Relaxed structures from a DFT study of the aqueous cleavage of the In-O bond of In(OH)2(H2O)-OIn(OH)2(H2O) (a cluster model of In2O3) by F⁻; 3 further explicit waters

They can include metastable forms and fragments. Learned potentials proposed many of the starting structures.

An intermediate (1 F, 14 H, 2 In and 10 O atoms, charge -1, singlet), relaxed in B3LYP-D4 in a continuum of water:
27
pbc="F F F"
O 2.446 1.692 0.512
In 0.207 2.033 0.022
O 0.462 3.903 0.881
O 0.76 1.413 -1.909
O -0.041 0.318 1.292
In 0.637 -1.661 0.642
O 0.88 -3.607 -0.123
O 2.603 -0.85 0.434
O 0.079 -1.085 -1.522
F 0.835 -2.234 2.656
O -1.86 2.075 -0.526
O -1.675 -2.089 0.842
O -2.547 -0.382 -1.03
H 2.571 0.664 0.485
H -0.386 4.371 0.865
H -0.962 0.27 1.59
H 1.714 1.533 -2.033
H -2.387 2.457 0.191
H 3.014 -1.163 -0.385
H -0.898 -0.957 -1.541
H -1.867 -3.002 0.575
H -2.345 0.596 -0.828
H -3.366 -0.406 -1.545
H 0.43 -0.161 -1.74
H 2.668 1.968 1.415
H -2.146 -1.509 0.183
H 1.172 -4.186 0.596

The products' complex (1 F, 14 H, 2 In and 10 O atoms, charge -1, singlet), relaxed in B3LYP-D4 in a continuum of water:
27
pbc="F F F"
O 2.077 3.835 0.3
In 0.453 2.52 0.371
O -1.134 3.916 0.629
O -0.197 1.665 -1.453
O -0.115 1.386 2.067
In -0.512 -2.141 0.115
O -2.233 -2.768 -0.887
O 1.386 -1.481 0.738
O -0.112 -0.857 -1.713
F -0.735 -3.434 1.755
O 2.124 0.922 0.279
O 0.666 -3.843 -1.033
O -1.593 -0.489 1.199
H 1.737 4.741 0.341
H -0.97 4.69 0.071
H 1.575 -3.582 -1.255
H -1.077 2.008 -1.669
H 1.813 -0.042 0.455
H 1.511 -1.671 1.679
H -0.72 -1.078 -2.436
H -0.661 1.938 2.647
H 0.254 -4.084 -1.879
H 2.58 0.908 -0.576
H -0.172 0.173 -1.593
H -0.997 0.281 1.561
H -2.27 -0.069 0.645
H -2.677 -3.447 -0.358

The products' complex (1 F, 14 H, 2 In and 10 O atoms, charge -1, singlet), relaxed in B3LYP-D4 in a continuum of water:
27
pbc="F F F"
O 2.343 1.233 0.686
In 0.147 1.954 0.326
O 0.77 3.888 0.769
O 0.565 1.321 -1.649
O -0.322 0.811 2.05
In 0.609 -2.261 0.013
O 0.143 -4.019 -0.966
O 2.398 -1.2 -0.2
O -0.235 -1.12 -1.767
F 1.254 -3.061 1.836
O -1.949 2.06 -0.095
O -1.072 -1.424 1.136
O -2.699 -0.354 -0.73
H 2.388 0.261 0.377
H -0.004 4.471 0.798
H -1.788 -1.137 0.509
H 1.519 1.358 -1.814
H -2.093 2.641 -0.857
H 2.584 -1.075 -1.143
H -1.201 -0.997 -1.632
H -0.761 -0.531 1.574
H 0.477 0.684 2.583
H -3.663 -0.422 -0.782
H 0.127 -0.159 -1.751
H 2.597 1.232 1.621
H -2.478 0.615 -0.508
H 0.345 -4.768 -0.384

The reactants' complex (1 F, 14 H, 2 In and 10 O atoms, charge -1, singlet), relaxed in B3LYP-D4 in a continuum of water:
27
pbc="F F F"
O 0.078 -2.48 -2.46
In -0.769 -1.363 -0.892
O 0.346 -2.407 0.784
O -1.758 -0.027 0.71
O 0.914 0.042 -0.868
In 1.552 0.947 0.967
O 0.021 0.891 2.404
O 0.396 2.811 0.201
O 3.222 2.165 0.965
F -1.897 2.179 -0.711
O 2.283 -0.965 1.624
O -1.707 0.221 -2.323
O -2.461 -2.596 -0.799
H 0.917 -2.072 -2.717
H -0.219 -2.606 1.547
H -1.12 0.239 1.446
H -1.939 0.839 0.255
H 0.263 0.254 3.093
H 0.878 3.272 -0.502
H 0.782 0.713 -1.555
H 3.984 1.648 1.267
H 1.151 -1.865 1.149
H 3.094 -1.206 1.153
H -1.836 1.067 -1.785
H -2.59 -0.042 -2.628
H -0.51 2.58 -0.186
H -3.075 -2.24 -0.14
